Simulation summary

Crystal & Symmetry & Case & Functional & Isotropic surface stress f (tensile positive) [N/m] \\
\hline
La5Ru3Al2 & I213 & (100) surface, ending in half a plane of La2Ru2 over La & r2SCAN & 0.6 \\
cubic ScPt2Sn & #225 & (111) surface, half a plane of Sn termination above Pt & r2SCAN & 1.9 \\
cubic ScFe4Al & #216 & (110) surface, half a plane of Fe termination above ScFe2Al & r2SCAN & 1.3 \\
monoclinic Ti5VC3 & #12 & (110) surface, Ti termination above Ti and 2 C & r2SCAN & 1.5 \\
rhombohedral TbMo6S8 & #148 & (11-20) surface, half a plane of S termination above half a plane of S and Mo & r2SCAN & 1.2 \\
monoclinic Ca5Pt2 & #15 & (100) surface, Ca termination above Pt & r2SCAN & 0.8 \\
tetragonal VAuAl & #129 & (100) surface, VAuAl termination above VAuAl & r2SCAN & 1.0 \\
orthorhombic Sb2Se3 & #43 & (110) surface, SbSe termination above Se & r²SCAN+rVV10 & -0.4 \\
V5Se4 & C2/m & (20-1) surface, ending in Se over V & r2SCAN & 0.5 \\
monoclinic YNbO4 & - & (010) surface, 2 O termination above Y & r2SCAN & 1.2 \\
monoclinic BaNiIn & #12 & (001) surface, Ba termination above In & r2SCAN & 0.7 \\
tetragonal SrCu2SiS4 & #121 & (100) surface, 2 S termination above SrCu2Si & r2SCAN & 1.8 \\